Computed values

* orthorhombic dinickel silicide [Pnma], B interstitial, a further low-energy position, B adjacent to 6 Ni and 3 Si, 1.30 Å off the closest undisplaced Si site: DFT (r2SCAN) d_min(B-Ni) 1.89 Å, d_min(B-Si) 1.96 Å